Si(111) with singly terminated top-layer atoms (5.2 per nm² carrying F instead of H, any others keeping H), recoil ejection of F from the surface, PKA: outermost F with 1 F–Si bond to the surface, direction: outward normal, cell: 1.15 nm², temperature: 0 K | r2SCAN molecular dynamics (remark: this method missed its lab check on differences between elements' cohesive energies) | critical recoil energy: 6.59 eV | Eth(recoil)/E_removal(frozen atoms): 1.14
α-cristobalite SiO2(101) with 4.9 Si-CH3 per nm², recoil ejection of H from the surface, PKA: outermost H with 1 H–C bond to the surface, direction: outward normal, cell: 1.63 nm², temperature: 0 K | r2SCAN molecular dynamics (remark: not checked against measurements) | critical recoil energy: 5.06 eV | Eth(recoil)/E_removal(frozen atoms): 1.05